Ni3Pt3Fe2 (P-4m2)
functional: GGA-PBEsol
remark: doubtful: it includes the strain energy of another functional's geometry
formation enthalpy: -0.14 eV/atom

HgCaMg2O4 (R3m)
functional: SevenNet-l3i5 (machine-learned potential)
formation enthalpy: -2.05 eV/atom

Ru2IrNi2Al5 (P4mm)
functional: MACE-MPA-0 (machine-learned potential)
formation enthalpy: -0.74 eV/atom

InY2N3 (P-3m1)
functional: LDA
formation enthalpy: -1.40 eV/atom

LuYCo4 (F-43m)
functional: GGA-PBE
formation enthalpy: -0.24 eV/atom

AlAg6Co5 (P3m1)
functional: BLYP
remark: doubtful: it includes the strain energy of another functional's geometry
formation enthalpy: 0.28 eV/atom

InB3N2As2 (P3m1)
functional: rev-vdW-DF2
formation enthalpy: 0.69 eV/atom

Hf2TiSe6 (P-3m1)
functional: r2SCAN+D3(BJ)
formation enthalpy: -1.46 eV/atom

MoTiSi4 (F222)
functional: r2SCAN+rVV10
remark: doubtful: it includes the strain energy of another functional's geometry
formation enthalpy: -0.49 eV/atom

AlNbB4 (Pmmm)
functional: MACE-MPA-0 (machine-learned potential)
formation enthalpy: -0.37 eV/atom

Al2GaInP4 (Cm)
functional: GGA-PBEsol
formation enthalpy: -0.43 eV/atom

ZnCdPb6Se8 (P2/m)
functional: GGA-PBE
formation enthalpy: -0.52 eV/atom

Hg2MgN2 (P-3m1)
functional: PW91
formation enthalpy: 0.30 eV/atom

NiPtFeMn (Pmmm)
functional: LDA
remark: doubtful: it includes the strain energy of another functional's geometry
formation enthalpy: -0.10 eV/atom

Sn3SSe2 (P-3m1)
functional: PBEsol+SOC
remark: doubtful: it includes the strain energy of another functional's geometry
formation enthalpy: -0.24 eV/atom

In4ZnMgO8 (F-43m)
functional: PBE+D3(BJ)
remark: doubtful: it includes the strain energy of another functional's geometry
formation enthalpy: -1.77 eV/atom

LuTaO4 (lutetium orthotantalate) (P-4m2)
functional: SevenNet-0 (machine-learned potential)
formation enthalpy: -3.14 eV/atom

NiAgCu2 (R-3m)
functional: revTPSS
remark: doubtful: it includes the strain energy of another functional's geometry
formation enthalpy: 0.14 eV/atom

Al6AgAuHf4 (C2/m)
functional: GGA-PBE
remark: doubtful: it includes the strain energy of another functional's geometry
formation enthalpy: -0.44 eV/atom

PtTiSi2 (Pmn21)
functional: GGA-PBEsol
formation enthalpy: -0.65 eV/atom

Janus SnSSe
functional: GGA-PBEsol
remark: doubtful: it includes the strain energy of another functional's geometry
formation enthalpy: -0.34 eV/atom

Zr2PbSrO6 (Pmm2)
functional: rSCAN
remark: doubtful: it includes the strain energy of another functional's geometry
formation enthalpy: -3.19 eV/atom

Mn3SnO8 (P63mc)
functional: PBE+U
formation enthalpy: -1.84 eV/atom

W2CaSrSe6 (P4/mmm)
functional: GGA-PBE
remark: doubtful: it includes the strain energy of another functional's geometry
formation enthalpy: -0.51 eV/atom